[one-shot HSE06 on r2SCAN+rVV10 orbitals and geometries] freestanding (011)-oriented ZrO2 thin film 8 cation layers thick, cut from the ferroelectric orthorhombic Pca2_1 phase, slab at -3% equibiaxial strain, polar axis along [001], coverage of 1 OH⁻ (positive face) and 1 H⁺ (negative face) per 36 Å² (remark: not checked against measurements; it may have no barrier to the lower form; sensitive to the arrangement of H; only metastable; the k-mesh can miss a band edge): electron affinity from the bulk CBM at the positive polar surface = 2.34 eV, EA (bulk band edge, negative polar face) = 1.31 eV
[r2SCAN+rVV10] unsupported (110) nanosheet comprising 8 cationic layers of m-HfO2 (P21/c), 38 Å² surface cell, 4 H2O added to each of the top and bottom faces (remark: not checked against measurements; some molecules are loosely bound and turn easily; sensitive to the arrangement of H; the k-mesh can miss a band edge): electron affinity from the bulk CBM, averaged over both surfaces = 2.12 eV
[r2SCAN+rVV10] unsupported (111) nanosheet comprising 5 cationic layers of m-Hf0.5Zr0.5O2 (P21/c), interleaved Hf and Zr planes, each face modified by 1 replacement(s) of one O with 2 F per 49 Å² cell (remark: not checked against measurements; the k-mesh can miss a band edge): E_vac − E_CBM(bulk) at the surface with the higher vacuum level = 3.71 eV, depth of the bulk conduction band minimum below vacuum on the lower-vacuum-level side = 3.69 eV
[one-shot HSE06 on r2SCAN+rVV10 orbitals and geometries] isolated slab of 5 cation layers cleaved from bulk brookite TiO2 parallel to (210), hkl relative to a 9.2 Å × 5.4 Å × 5.1 Å cell, unpassivated (remark: not checked against measurements; one-shot gaps come out too wide in this compound; the k-mesh can miss a band edge): electron affinity E_vac − E_C (avg. of both sides) = 4.04 eV, calculated electronic band gap (counting any surface states) = 4.18 eV